DFT results

| formula | case | method | remark | result |
|---|---|---|---|---|
| atomic F adsorbed on a free monolayer of MoS2 | coverage 0.72 per nm² | r2SCAN+rVV10 | - | substrate deformation energy E_def,sub 0.02 eV; E_int between the deformed adsorbate and surface -1.41 eV; dispersion component of the adsorption energy from the nonlocal correlation functional -0.07 eV; change in zero-point vibrational energy on adsorption 0.03 eV; harmonic wavenumber of the highest-frequency adsorbate mode 403 cm^-1 |
| NF3 on fluorinated m-HfO2(001) (7.6 bridging F/nm²) | coverage 0.95 per nm², intact | r2SCAN+rVV10 | one of several forms of this termination; the surface is metastable, as it has a lower form; at best metastable, as a reacted form is lower in r2SCAN+rVV10 | substrate deformation energy E_def,sub 0.03 eV; ΔE_def of the adsorbate 0.02 eV; E_int between the deformed adsorbate and surface -0.60 eV; dispersion component of the adsorption energy from the nonlocal correlation functional -0.23 eV; change in zero-point vibrational energy on adsorption 0.05 eV; harmonic wavenumber of the highest-frequency adsorbate mode 1085 cm^-1 |
| AlMe3 adsorbed on fluorinated α-Al2O3(0001), with 5.1 terminal F and 5.1 bridging F per nm² | coverage 0.73 per nm², intact | r2SCAN+rVV10 | partly dissociated, with a bond stretched by over 18%; at best metastable, as a reacted form is lower in r2SCAN+rVV10 | substrate deformation energy E_def,sub 2.04 eV; ΔE_def of the adsorbate 2.25 eV; E_int between the deformed adsorbate and surface -6.00 eV; dispersion component of the adsorption energy from the nonlocal correlation functional -0.34 eV |
| CH3/(2×2)-O/Ir(111) with a quarter monolayer of fcc-site O | coverage 0.98 per nm², intact | r2SCAN+rVV10 | - | substrate deformation energy E_def,sub 0.08 eV; ΔE_def of the adsorbate 0.30 eV; E_int between the deformed adsorbate and surface -2.65 eV; dispersion component of the adsorption energy from the nonlocal correlation functional -0.21 eV; change in zero-point vibrational energy on adsorption 0.18 eV; harmonic wavenumber of the highest-frequency adsorbate mode 3119 cm^-1 |
| SiCl4 adsorbed on germanium (100)-(2×1) with one OH and one H on every dimer, the OH groups lined up on the same side of the row | coverage 0.78 per nm², intact | r2SCAN+rVV10 | at best metastable, as a reacted form is lower in r2SCAN+rVV10 | substrate deformation energy E_def,sub 0.63 eV; ΔE_def of the adsorbate 2.67 eV; E_int between the deformed adsorbate and surface -3.81 eV; dispersion component of the adsorption energy from the nonlocal correlation functional -0.43 eV; change in zero-point vibrational energy on adsorption 0.02 eV; harmonic wavenumber of the highest-frequency adsorbate mode 708 cm^-1 |
| O atom adsorbed on the clean Cu(111) surface | coverage 1.14 per nm² | r2SCAN+rVV10 | - | substrate deformation energy E_def,sub 0.14 eV; E_int between the deformed adsorbate and surface -4.87 eV; dispersion component of the adsorption energy from the nonlocal correlation functional -0.10 eV; change in zero-point vibrational energy on adsorption 0.08 eV; harmonic wavenumber of the highest-frequency adsorbate mode 518 cm^-1 |
| MeSH adsorbed on bare monoclinic WO3(001) | coverage 0.92 per nm², intact | r2SCAN+rVV10 | - | substrate deformation energy E_def,sub 0.18 eV; ΔE_def of the adsorbate 0.01 eV; E_int between the deformed adsorbate and surface -1.28 eV; dispersion component of the adsorption energy from the nonlocal correlation functional -0.31 eV; change in zero-point vibrational energy on adsorption 0.07 eV; harmonic wavenumber of the highest-frequency adsorbate mode 3166 cm^-1 |
| BMe3 adsorbed on bare TiN(100) | coverage 0.86 per nm², intact | r2SCAN+rVV10 | - | substrate deformation energy E_def,sub 0.19 eV; ΔE_def of the adsorbate 1.69 eV; E_int between the deformed adsorbate and surface -2.92 eV; dispersion component of the adsorption energy from the nonlocal correlation functional -0.49 eV |
| W(CO)6 adsorbed on Si(100)-(2×1), with one H on each dimer atom | coverage 0.85 per nm², intact | r2SCAN+rVV10 | - | substrate deformation energy E_def,sub 0.01 eV; ΔE_def of the adsorbate 0.01 eV; E_int between the deformed adsorbate and surface -0.44 eV; dispersion component of the adsorption energy from the nonlocal correlation functional -0.35 eV |
| hydroxylated anatase TiO2(001) (4.7 terminal OH per nm²) with adsorbed SiBr4 | coverage 0.78 per nm², intact | r2SCAN+rVV10 | the real surface's reconstruction is left out | substrate deformation energy E_def,sub 2.63 eV; ΔE_def of the adsorbate 2.78 eV; E_int between the deformed adsorbate and surface -6.06 eV; dispersion component of the adsorption energy from the nonlocal correlation functional -0.65 eV; change in zero-point vibrational energy on adsorption 0.02 eV; harmonic wavenumber of the highest-frequency adsorbate mode 850 cm^-1 |
| SiMe3(OMe) adsorbed on 4H-SiC(0001), with one OH on each top Si atom | coverage 1.02 per nm², intact | r2SCAN+rVV10 | an idealized termination | substrate deformation energy E_def,sub 0.13 eV; ΔE_def of the adsorbate 0.03 eV; E_int between the deformed adsorbate and surface -0.71 eV; dispersion component of the adsorption energy from the nonlocal correlation functional -0.35 eV |
| W(CO)6 adsorbed on hydroxylated monoclinic ZrO2(-111), with 4.5 bridging OH per nm² | coverage 0.75 per nm², intact | r2SCAN+rVV10 | - | substrate deformation energy E_def,sub 0.03 eV; ΔE_def of the adsorbate 0.03 eV; E_int between the deformed adsorbate and surface -0.79 eV; dispersion component of the adsorption energy from the nonlocal correlation functional -0.44 eV |